| Crystal | Symmetry | Method | Magnetic moment [μB per atom] |
|---|---|---|---|
| CsB3Se5 | #19 | r2SCAN+rVV10 | 0.00 |